DFT results

* cubic antiperovskite Sr3PbO, +2% (110) biaxial strain: HISS+SOC energy relative to the unstrained cell 7.562 meV/atom, mean in-plane stress, positive in tension 2.108 GPa
* ordered Sn0.5Si0.5Se2 [I-4, #82]: PBEsol static permittivity 11
* NbWRu6Si4 [I4/mmm, #139], uniaxial strain ε = +0.5% along [001]: HSE06 theoretical band gap 0.0 eV
* Ba2PdH4 [I4/mmm, #139]: vdW-DF-cx volume 17 Å³ per atom